Crystal  Space group  Theory  Result
ZnWN2  P6_3/mmc  r²SCAN  unit cell dimension a 2.910 Å; length of lattice vector c 10.79 Å; density ρ 11.63 g/cm³; mean nearest-neighbour distance 2.140 Å
BePb2Sn3Te6  C2/m  PET-OMat-S (machine-learned potential)  Voigt–Reuss–Hill shear modulus 12.56 GPa; Young's modulus (Voigt–Reuss–Hill average) 32.50 GPa; Voigt-Reuss-Hill Poisson ratio ν_VRH 0.294; polycrystalline P-wave velocity 2.561 km s⁻¹; polycrystalline transverse sound velocity 1.382 km s⁻¹; Debye temperature Θ_D from the average sound velocity 143.9 K